Computed values

Compound & Symmetry & Functional & Exothermicity of the reaction with Mg(s) [eV per Mg atom] & Mass of Mg taken up in step 1 relative to initial sample mass [%] \\
\hline
Hf2S & P63/mmc & DFT (r2SCAN) & 0.00 & 0.0 \\
Li2MgGa & F-43m & DFT (r2SCAN) & 0.00 & 0.0 \\
Pr$_{2}$BiO$_{2}$ & I4/mmm & DFT (r2SCAN) & 0.77 & 2.3 \\